Computed values

* Sc2PtZn [P4/mmm]: r2SCAN 3d orbital population per Sc atom (occupied states) 2.0, centroid of the occupied Sc 3d PDOS (EF = 0) -2.20 eV, 5d orbital population per Pt atom (occupied states) 9.0, centroid of the occupied Pt 5d PDOS (EF = 0) -3.74 eV, 3d orbital population per Zn atom (occupied states) 9.9, centroid of the occupied Zn 3d PDOS (EF = 0) -7.38 eV
* AcNBr [C2/m]: r2SCAN+rVV10 4p orbital population per Br atom (occupied states) 5.2, mean energy of the filled bromine 4p states measured from the valence band edge -3.56 eV
* Ta3Ru5 [Pbam]: r2SCAN 5d orbital population per Ta atom (occupied states) 3.7, centroid of the occupied Ta 5d PDOS (EF = 0) -3.30 eV, 4d orbital population per Ru atom (occupied states) 7.3, centroid of the occupied Ru 4d PDOS (EF = 0) -2.92 eV
* C8H24As6BiN2RbS12 [R-3]: r2SCAN+rVV10 4p orbital population per Rb atom (occupied states) 6.0, mean energy of the filled rubidium 4p states measured from the valence band edge -10.81 eV, 6s orbital population per Bi atom (occupied states) 2.0, mean energy of the filled bismuth 6s states measured from the valence band edge -9.66 eV, 6p orbital population per Bi atom (occupied states) 1.9, mean energy of the filled bismuth 6p states measured from the valence band edge -3.24 eV
* IrP3O9 [P-1]: r2SCAN 5d orbital population per Ir atom (occupied states) 7.1, mean energy of the filled iridium 5d states measured from the valence band edge -2.00 eV, 3p orbital population per P atom (occupied states) 1.0, mean energy of the filled phosphorus 3p states measured from the valence band edge -7.70 eV, 2p orbital population per O atom (occupied states) 4.8, mean energy of the filled oxygen 2p states measured from the valence band edge -5.39 eV
* FePdGa2 [P4/mmm]: r2SCAN 4p orbital population per Ga atom (occupied states) 2.3, centroid of the occupied Ga 4p PDOS (EF = 0) -4.28 eV
* Ba2Au12Al7 [P-6]: r2SCAN 5p orbital population per Ba atom (occupied states) 6.0, centroid of the occupied Ba 5p PDOS (EF = 0) -13.47 eV, 5d orbital population per Au atom (occupied states) 9.7, centroid of the occupied Au 5d PDOS (EF = 0) -5.19 eV, 3p orbital population per Al atom (occupied states) 2.5, centroid of the occupied Al 3p PDOS (EF = 0) -3.94 eV
* Rh4Pd5Si4 [I4/m]: r2SCAN 4d orbital population per Rh atom (occupied states) 8.4, centroid of the occupied Rh 4d PDOS (EF = 0) -2.81 eV, 4d orbital population per Pd atom (occupied states) 9.3, centroid of the occupied Pd 4d PDOS (EF = 0) -3.49 eV, 3p orbital population per Si atom (occupied states) 2.6, centroid of the occupied Si 3p PDOS (EF = 0) -4.59 eV
* Ga3O3N [P-6]: r2SCAN 4s orbital population per Ga atom (occupied states) 0.6, mean energy of the filled gallium 4s states measured from the valence band edge -7.03 eV, 4p orbital population per Ga atom (occupied states) 0.8, mean energy of the filled gallium 4p states measured from the valence band edge -4.22 eV, 2p orbital population per O atom (occupied states) 4.9, mean energy of the filled oxygen 2p states measured from the valence band edge -4.00 eV
* MgHf2TiN4 [Imma]: r2SCAN 5d orbital population per Hf atom (occupied states) 2.2, centroid of the occupied Hf 5d PDOS (EF = 0) -5.06 eV, 3d orbital population per Ti atom (occupied states) 2.5, centroid of the occupied Ti 3d PDOS (EF = 0) -3.58 eV, 2p orbital population per N atom (occupied states) 4.3, centroid of the occupied N 2p PDOS (EF = 0) -5.03 eV
* CrFeB3 [Cmcm]: r2SCAN 3d orbital population per Cr atom (occupied states) 5.1, centroid of the occupied Cr 3d PDOS (EF = 0) -2.93 eV, 3d orbital population per Fe atom (occupied states) 6.7, centroid of the occupied Fe 3d PDOS (EF = 0) -3.01 eV, 2p orbital population per B atom (occupied states) 2.6, centroid of the occupied B 2p PDOS (EF = 0) -5.97 eV
* Ba2ScUO6 [Fm-3m]: r2SCAN+U 5p orbital population per Ba atom (occupied states) 5.9, mean energy of the filled barium 5p states measured from the valence band edge -12.15 eV, 3d orbital population per Sc atom (occupied states) 1.2, mean energy of the filled scandium 3d states measured from the valence band edge -3.47 eV, 6d orbital population per U atom (occupied states) 1.6, mean energy of the filled uranium 6d states measured from the valence band edge -3.88 eV
* lead chlorapatite (Pb5(PO4)3Cl): r2SCAN 2p orbital population per O atom (occupied states) 5.0, mean energy of the filled oxygen 2p states measured from the valence band edge -2.94 eV, 3p orbital population per Cl atom (occupied states) 5.5, mean energy of the filled chlorine 3p states measured from the valence band edge -1.75 eV
* Sc2SnN [R-3m]: r2SCAN 2p orbital population per N atom (occupied states) 4.2, centroid of the occupied N 2p PDOS (EF = 0) -4.34 eV
* BaCaAg2Sb2 [P-3m1]: r2SCAN+rVV10 5p orbital population per Ba atom (occupied states) 6.0, mean energy of the filled barium 5p states measured from the valence band edge -14.25 eV, 4d orbital population per Ag atom (occupied states) 9.9, mean energy of the filled silver 4d states measured from the valence band edge -5.47 eV, 5s orbital population per Sb atom (occupied states) 1.7, mean energy of the filled antimony 5s states measured from the valence band edge -9.81 eV
* NbVRu [P4/nmm]: r2SCAN 4d orbital population per Nb atom (occupied states) 4.2, centroid of the occupied Nb 4d PDOS (EF = 0) -1.96 eV, 3d orbital population per V atom (occupied states) 3.9, centroid of the occupied V 3d PDOS (EF = 0) -2.42 eV, 4d orbital population per Ru atom (occupied states) 7.3, centroid of the occupied Ru 4d PDOS (EF = 0) -3.17 eV
* C7H8BrNO2S [P21/c]: r2SCAN+rVV10 2p orbital population per C atom (occupied states) 2.9, mean energy of the filled carbon 2p states measured from the valence band edge -4.86 eV, 1s orbital population per H atom (occupied states) 0.6, mean energy of the filled hydrogen 1s states measured from the valence band edge -6.03 eV, 2p orbital population per O atom (occupied states) 4.8, mean energy of the filled oxygen 2p states measured from the valence band edge -3.80 eV
* LaAlF6 [R-3m]: r2SCAN 5d orbital population per La atom (occupied states) 0.8, mean energy of the filled lanthanum 5d states measured from the valence band edge -2.97 eV, 4f orbital population per La atom (occupied states) 0.2, mean energy of the filled lanthanum 4f states measured from the valence band edge -2.22 eV, 3p orbital population per Al atom (occupied states) 0.5, mean energy of the filled aluminum 3p states measured from the valence band edge -3.50 eV
* C10H6N2S3 [P21]: r2SCAN+rVV10 3p orbital population per S atom (occupied states) 3.9, mean energy of the filled sulfur 3p states measured from the valence band edge -3.40 eV
* Ba6RhAs2Br3 [C2/m]: r2SCAN+rVV10 5p orbital population per Ba atom (occupied states) 6.0, mean energy of the filled barium 5p states measured from the valence band edge -12.84 eV, 4d orbital population per Rh atom (occupied states) 9.2, mean energy of the filled rhodium 4d states measured from the valence band edge -0.56 eV, 4s orbital population per As atom (occupied states) 1.8, mean energy of the filled arsenic 4s states measured from the valence band edge -8.29 eV
* AgScSnTe3 [P21/m]: r2SCAN+rVV10 5p orbital population per Sn atom (occupied states) 1.8, 5s orbital population per Te atom (occupied states) 1.8, mean energy of the filled tellurium 5s states measured from the valence band edge -11.21 eV, 5p orbital population per Te atom (occupied states) 4.6, mean energy of the filled tellurium 5p states measured from the valence band edge -2.58 eV
* AgZnGa3 [Cmcm]: r2SCAN 4p orbital population per Ga atom (occupied states) 2.3, centroid of the occupied Ga 4p PDOS (EF = 0) -3.96 eV
* Sc8RhPt2 [C2/m]: r2SCAN 3d orbital population per Sc atom (occupied states) 1.9, centroid of the occupied Sc 3d PDOS (EF = 0) -1.56 eV, 5d orbital population per Pt atom (occupied states) 8.9, centroid of the occupied Pt 5d PDOS (EF = 0) -3.77 eV, 4d orbital population per Rh atom (occupied states) 8.4, centroid of the occupied Rh 4d PDOS (EF = 0) -2.90 eV
* CaCuSi [P-6m2]: r2SCAN 3d orbital population per Cu atom (occupied states) 9.7, centroid of the occupied Cu 3d PDOS (EF = 0) -3.34 eV, 3p orbital population per Si atom (occupied states) 3.8, centroid of the occupied Si 3p PDOS (EF = 0) -2.12 eV
* CoNi [C2/m]: r2SCAN 3d orbital population per Co atom (occupied states) 7.7, centroid of the occupied Co 3d PDOS (EF = 0) -2.97 eV, 3d orbital population per Ni atom (occupied states) 8.8, centroid of the occupied Ni 3d PDOS (EF = 0) -2.53 eV
* NiPtCu2 [C2/m]: r2SCAN 3d orbital population per Ni atom (occupied states) 8.9, centroid of the occupied Ni 3d PDOS (EF = 0) -1.53 eV, 5d orbital population per Pt atom (occupied states) 9.1, centroid of the occupied Pt 5d PDOS (EF = 0) -3.67 eV, 3d orbital population per Cu atom (occupied states) 9.8, centroid of the occupied Cu 3d PDOS (EF = 0) -2.63 eV
* BaLaGe [Cmcm]: r2SCAN 5p orbital population per Ba atom (occupied states) 5.9, centroid of the occupied Ba 5p PDOS (EF = 0) -14.13 eV, 5d orbital population per La atom (occupied states) 2.2, centroid of the occupied La 5d PDOS (EF = 0) -1.36 eV, 4f orbital population per La atom (occupied states) 0.1, centroid of the occupied La 4f PDOS (EF = 0) -0.90 eV
* Sb2O5 [Cmcm]: r2SCAN 5s orbital population per Sb atom (occupied states) 0.7, mean energy of the filled antimony 5s states measured from the valence band edge -8.84 eV, 5p orbital population per Sb atom (occupied states) 1.1, mean energy of the filled antimony 5p states measured from the valence band edge -5.24 eV, 2p orbital population per O atom (occupied states) 5.0, mean energy of the filled oxygen 2p states measured from the valence band edge -3.08 eV
* YbRh6P4 [P-6]: r2SCAN 5d orbital population per Yb atom (occupied states) 2.1, 4f orbital population per Yb atom (occupied states) 13.6, centroid of the occupied Yb 4f PDOS (EF = 0) -0.62 eV, 4d orbital population per Rh atom (occupied states) 8.2, centroid of the occupied Rh 4d PDOS (EF = 0) -3.31 eV, 3p orbital population per P atom (occupied states) 3.4
* Ca8Sb5Te [I-4]: r2SCAN+rVV10 5s orbital population per Sb atom (occupied states) 1.8, centroid of the occupied Sb 5s PDOS (EF = 0) -8.21 eV, 5p orbital population per Sb atom (occupied states) 4.9, centroid of the occupied Sb 5p PDOS (EF = 0) -1.26 eV, 5s orbital population per Te atom (occupied states) 1.9, centroid of the occupied Te 5s PDOS (EF = 0) -11.04 eV
* K3IrF6 [P21/c]: r2SCAN 3p orbital population per K atom (occupied states) 6.0, mean energy of the filled potassium 3p states measured from the valence band edge -12.98 eV, 5d orbital population per Ir atom (occupied states) 7.0, mean energy of the filled iridium 5d states measured from the valence band edge -1.74 eV, 2p orbital population per F atom (occupied states) 5.6, mean energy of the filled fluorine 2p states measured from the valence band edge -4.83 eV
* FeCo2Ni3 [P21/m]: r2SCAN 3d orbital population per Fe atom (occupied states) 6.7, centroid of the occupied Fe 3d PDOS (EF = 0) -3.13 eV, 3d orbital population per Co atom (occupied states) 7.7, centroid of the occupied Co 3d PDOS (EF = 0) -2.83 eV, 3d orbital population per Ni atom (occupied states) 8.8, centroid of the occupied Ni 3d PDOS (EF = 0) -2.38 eV